Computed values

r²SCAN+rVV10//rev-vdW-DF2 run on c-[CCH(O)CHCCHCH]* → CHCCHCHCCHO* on W(110) (remark: not checked against measurements) finished: reaction energy for separately adsorbed reactants and products = -1.88 eV
r²SCAN+rVV10 run on freestanding (112)-oriented tetragonal Hf₀.₅Zr₀.₅O₂ (P42/nmc) thin film with a thickness of 8 cation layers, -1.5% equibiaxial strain, adsorbate-free, plane-by-plane Hf/Zr alternation, hkl relative to a 3.6 × 3.6 × 5.2 Å cell (remark: not checked against measurements; rough) finished: triplet–singlet energy difference (positive when the singlet is lower) = 4.1 eV
r2SCAN run on HfO₂ in No. 29, F–N defect pair (F(O)–N(O)), global-minimum configuration found for each charge state (remark: not checked against measurements) finished: P_min (q = -2, E_F at VBM), lowest principal value of the elastic dipole tensor P_ij (P > 0 for expansion) = 2.0 eV, second-largest principal value of the elastic dipole tensor P_ij at q = -2 with the Fermi level at the valence band edge (positive sign for expansion) = 10.4 eV, largest principal value of the elastic dipole tensor in charge state -2 with the Fermi level at the VBM (positive for lattice expansion) = 21.3 eV
LAK on r²SCAN geometries run on amorphous ternary oxide containing gallium and zinc in a mole ratio of 1 to 1, O atom (neighbours Ga at 1.84 Å (which has 4 O), Ga at 1.84 Å (4 O), Zn at 2.03 Å (4 O); 2.49 Å from the defect) at interstitial H (charge 0; as H on metal; nearest metals Zn at 1.7 Å, Zn at 1.8 Å, Ga at 3.2 Å, Ga at 3.3 Å and Ga at 3.3 Å) (remark: a learned potential made the glass; the structure isn't a minimum in HSE06; this form is never the stable one in HSE06) finished: s-projected atomic spin population (PAW sphere) = 0.004 electrons, on-site p spin magnetisation within the PAW radius = 0.062 electrons
r²SCAN-D4//ωB97X-D3(BJ) run on gaseous Mo(C6H6)⁻, doublet, anion of: (benzene)molybdenum finished: electronic energy difference E(quartet) − E(doublet) = 0.19 eV
optB88-vdW//rev-vdW-DF2 run on SiH₂Cl₂ on Rh(211) (remark: the same calculation in rev-vdW-DF2 missed its lab check on binding energies) finished: harmonic free energy of adsorption at 10 Pa and 200 °C = 0.28 eV, harmonic free energy of adsorption at 10 Pa and 300 °C = 0.52 eV, harmonic free energy of adsorption at 10 Pa and 400 °C = 0.76 eV
r²SCAN+rVV10 run on MFM capacitor at V = 0 (film: Pca21 Hf₀.₅Zr₀.₅O₂ (001), both electrodes: Mo (110)), 8 cation planes thick, ordered alloy, bcc Mo strained to fit the film, abrupt single-domain model, polarization counted from cubic fluorite, with 1/2 O removed and 1/2 N added for each outermost cation at its top interface, polarized toward the top interface, planes counted from the interface that the polarization points away from (remark: not checked against measurements) finished: mean Bader charge per cation in cation plane 1 = 2.44 e, mean Bader charge per cation in cation plane 2 = 2.67 e, mean Bader charge per cation in cation plane 3 = 2.67 e, mean Bader charge per cation in cation plane 4 = 2.67 e, mean Bader charge per cation in cation plane 5 = 2.67 e, mean Bader charge per cation in cation plane 6 = 2.67 e
scalar-relativistic MP2 run on isolated neutral H–Ba atom pair, lowest electronic state found, relative to the separated-atom limit (remark: not checked against measurements) finished: pair potential V(r) at r = 0.4 Å = 258.0 eV, pair potential V(r) at r = 0.45 Å = 194.7 eV, pair potential V(r) at r = 0.5 Å = 150.8 eV, pair potential V(r) at r = 0.6 Å = 93.76 eV, pair potential V(r) at r = 0.7 Å = 59.16 eV, pair potential V(r) at r = 0.8 Å = 37.93 eV
B2GP-PLYP-D3(BJ)//ωB97X-D3(BJ) run on gas-phase dissociation InMe(NEtMe) → In(NEtMe) + CH3 (remark: not checked against measurements) finished: bond dissociation energy (BDE) at 0 K = 0.67 eV
unimolecular rate theory on CCSD(T)//PBE0-D3(BJ) run on gaseous CHCCHO, 10 Pa diluted in 100 Pa N₂ (remark: the same calculation in ωB97M-V missed its lab check on main-group rates; faster routes may be missing) finished: log10 of the upper limit to the total single-step unimolecular decomposition rate in s⁻¹ at 100 °C = -36.6, log10 of the upper limit to the total single-step unimolecular decomposition rate in s⁻¹ at 200 °C = -25.6, log10 of the upper limit to the total single-step unimolecular decomposition rate in s⁻¹ at 300 °C = -18.5, log10 of the upper limit to the total single-step unimolecular decomposition rate in s⁻¹ at 400 °C = -13.7
RPBE//r²SCAN+rVV10 run on Ge(001)-(2×1):Cl surface, apart from the reacting sites, reaction SiH2Cl2(g) → SiH2Cl* + Cl* (dissociative adsorption) at the two atoms of one dimer (bare Ge and bare Ge), A = 2.56 nm² per surface cell (remark: r2SCAN+rVV10 missed its lab check on barriers) finished: ΔE‡ (from the adsorbed state) = 0.67 eV, E_TS − E(separated reactants) = 0.72 eV, E_a,rev = 1.01 eV, energetic span of the reaction path (largest rise from any state to a later one) = 0.72 eV
DD-PBE0 on HSE06 geometries run on InGaZnO4 in P2/m, Sn on In's site next to a vacancy of Ga, Ga and Zn ordered in rows, charge -1, spin 1/2, on the In site with 6 O at a mean 2.19 Å, about C1 symmetry, nucleus: In with 6 O at 2.13 to 2.31 Å, 4.82 Å from the atom with the most spin finished: indium-115 quadrupole coupling constant eQV_zz/h = 218 MHz, spin density integrated over the atom's Voronoi cell = 0.000 electrons